{"formula": "Ta₂Nb₃N₅", "sg": "C2/m, #12", "case": "at 4 GPa", "xc": "r²SCAN", "lattice constant a [Å]": 10.38, "lattice constant b [Å]": 3.053, "lattice constant c [Å]": 7.639, "density [g/cm³]": 11.09, "mean distance to the nearest neighbour [Å]": 2.149, "shortest distance from N to its first shell of neighbours [Å]": 2.073}
{"formula": "ilmenite NaBiO3", "sg": "R-3", "case": "at 6 GPa", "xc": "PBE", "lattice constant a [Å]": 5.583, "lattice constant c [Å]": 15.32, "density [g/cm³]": 6.742, "mean distance to the nearest neighbour [Å]": 2.138, "shortest distance from Bi to its first shell of neighbours [Å]": 2.100, "longest distance from Bi to its first shell of neighbours [Å]": 2.166, "experiment": "NaBiO3 (R-3) at ambient pressure: density = 6.5 g/cm³ (given as relative density); NaBiO3 (ilmenite, R-3) at ambient pressure: a = 5.567, c = 15.989 Å (powder neutron diffraction)"}
{"formula": "Sc2TaNbSe6", "sg": "R3", "xc": "PBE", "lattice constant a [Å]": 6.320, "lattice constant c [Å]": 19.59, "density [g/cm³]": 6.158, "mean distance to the nearest neighbour [Å]": 2.655, "shortest distance from Ta to its first shell of neighbours [Å]": 2.646, "longest distance from Ta to its first shell of neighbours [Å]": 2.650}
{"formula": "FeCd₁₃", "sg": "C2/m, #12", "case": "-3% uniaxial strain along [010]", "xc": "PBEsol", "lattice constant a [Å]": 11.96, "lattice constant b [Å]": 8.161, "lattice constant c [Å]": 5.813, "density [g/cm³]": 9.065, "mean distance to the nearest neighbour [Å]": 2.857, "shortest distance from Cd to its first shell of neighbours [Å]": 2.837}